Calculated properties

crystal  system  method  remark  result
outward diffusion of N at the Ir(111) surface  the most weakly bound atom of an adsorbed layer of 5.2 N atoms/nm² (3 per cell), with the others left on the surface, from its most stable site up to 2.15 Å deep to that on the surface  r2SCAN+rVV10 on rescaled rev-vdW-DF2 geometries  not checked against measurements  zero-point-exclusive overall barrier height 0.57 eV
low-cristobalite SiO$_2$(101) carrying 4.9 single silanol (≡Si–OH) sites per nm²  etch step (*O)3SiF + HF(g) + MeOH(g) → (*O)2SiF2 + *OH + CH3OH(g) (HF breaking the Si-O back bond, with MeOH as the proton's relay), lateral cell size: 1.63 nm²  rev-vdW-DF2//r2SCAN+rVV10  r2SCAN+rVV10 missed its lab check on barriers; a better way to the gas may need less  effective activation energy E$_a$,eff (largest rise from any state to any subsequent state, desorption included) 1.66 eV
aminated monoclinic HfO$_2$(001) surface carrying 3.8 μ-NH$_2$ and 3.8 μ-OH groups per nm²  etch step *Hf + *NH2 + HF(g) → *Hf-F + NH3(g) (HF turning NH2 into NH3), in-plane supercell area: 1.06 nm2  r2SCAN+rVV10  not checked against measurements; a better way to the gas may need less; no saddle was found; the barrier from the intact adsorbed state is unknown; the surface is metastable, as it has a lower form  E$_a$,overall (largest rise from any state to a later one, incl. desorption) 1.24 eV
inward diffusion of N at the Ru(10-10) surface  1.4 N atoms/nm², from its most stable site on the surface to that up to 2.15 Å deep  r2SCAN+rVV10 on rescaled rev-vdW-DF2 geometries  -  zero-point-exclusive overall barrier height 1.64 eV
migration of atomic hydrogen out toward the stepped (321) face of molybdenum  6 H adatoms per cell (10.8 nm⁻²), the most weakly bound one resurfacing from its preferred site at most 2.15 Å deep to its preferred surface site while the rest remain adsorbed  BEEF-vdW on rescaled rev-vdW-DF2 geometries  not checked against measurements; a lower route may have been missed  zero-point-exclusive overall barrier height 0.25 eV
Si(100) 2×1 with both atoms of every dimer bearing one H  etch step (*Si)SiF3 + F(g) → *Si• + SiF4(g) (F• breaking the last Si-Si back bond; once the site has reacted with 2 HF), in-plane supercell area: 1.18 nm2  rev-vdW-DF2//r2SCAN+rVV10  r2SCAN+rVV10 missed its lab check on barriers; its electronic state is in doubt; no saddle was found; semilocal DFT tends to lower or remove radicals' barriers  E$_a$,overall (largest rise from any state to a later one, incl. desorption) 0.25 eV
W(110) with 3.5 F per nm² on its terrace  etch step *WOF2 + *F → WOF3(g) (the W is an adatom, and takes F from the terrace), 1.13 nm² cell  r2SCAN+rVV10  not checked against measurements; a higher saddle may lie on the way; the open-shell product is less sure  E$_a$,overall (largest rise from any state to a later one, incl. desorption) 5.02 eV
hydroxylated monoclinic ZrO$_2$($\bar{1}$11) surface with a bridging OH density of 4.5 nm⁻²  reaction O-H* + O-Zr(NEtMe)3* → (O)2Zr(NEtMe)2* + HNEtMe (later ligand exchange; following O-H* + Zr(NEtMe)4 → O-Zr(NEtMe)3* + HNEtMe; the grafted Zr is bonded to two O of the surface), 1.33 nm² simulation cell  r2SCAN+rVV10  this method missed its lab check on barriers; other bonds change too  E$_a$,overall incl. desorption (largest energy increase from any state to a later one) 1.48 eV
β-Ga$_2$O$_3$(010) slab with a fluorinated surface holding 11.6 F per nm²  ligand transfer F* + Al(CH3)3 → CH3* + AlF(CH3)2, which hands CH3 to a top Ga atom (originally bonded to 3 F and 2 O; already with 2 CH3 in place of as many F; already 2.8 Å from its original site), in-plane supercell area: 1.37 nm2  RPBE//r2SCAN+rVV10  r2SCAN+rVV10 missed its lab check on barriers; a barrierless path may exist; a higher saddle may lie on the way; a lower path may exist; a surface atom is also pulled from its site; other bonds change too; the surface is metastable, as it has a lower form  E$_a$,overall (largest rise from any state to a later one, incl. desorption) 1.24 eV
O penetration into Rh(111)  5.3 oxygen adatoms per square nanometer (3 per cell), all left on the surface but the most weakly bound, which moves from its best surface site to its best buried site no deeper than 2.15 Å  RPBE on rescaled rev-vdW-DF2 geometries  not checked against measurements  zero-point-exclusive overall barrier height 2.21 eV
β-Si3N4(0001) with 6.0 NH2 and 6.0 NH per nm²  reaction N-H* + Mo(NtBu)2(NMe2)2 → N-Mo(NtBu)2(NMe2)* + HNMe2 (first ligand exchange), 1.50 nm² cell  ωB97M-V//r2SCAN+rVV10  r2SCAN+rVV10 missed its lab check on barriers; includes a rearrangement after desorption  E$_a$,overall incl. desorption (largest energy increase from any state to a later one) 0.93 eV
diffusion of subsurface N toward the Al/Sc-terminated Al$_3$Sc(111) surface  N areal density 1.1 nm⁻², from the energetically preferred site 2.15–4.3 Å below the surface to that in the top 2.15 Å  rev-vdW-DF2  not checked against measurements  zero-point-exclusive overall barrier height 1.08 eV; ZPE correction to E$_a$ -0.02 eV; frequency factor at 300 °C 7.2e+12 s⁻¹
Si0.5Ge0.5(100)-(2×1), with one H on each dimer atom  etch step (*Ge)2(*SiH)GeH + Br(g) → (*Ge)2(*SiH)Ge• + HBr(g) (Br• taking H), 1.22 nm² cell  HSE06-D3(BJ)//r2SCAN+rVV10 with a CCSD(T) cluster correction  this method missed its lab check on barriers; no saddle was found; one random arrangement of the alloy; semilocal DFT tends to lower or remove radicals' barriers  effective activation energy E$_a$,eff (largest rise from any state to any subsequent state, desorption included) 0.19 eV